DFT results

## hydroxylated (-111) surface of monoclinic HfO2 with 2.3 terminal and 2.3 bridging OH groups per nm², Hf atom (bonded to O and 11 C, and to O of the surface) of intact adsorbed Hf(MeCp)2Me(OMe), coverage 0.76 × 10¹⁴ cm⁻²
PBEsol ΔSCF on r²SCAN+rVV10 geometries results
remark: not checked against measurements; less sure for a transition metal in a compound
core-level Hf 4f7/2 binding-energy shift (relative to Hf bonded to O and 11 C in gaseous Hf(MeCp)2Me(OMe)): 0.18 eV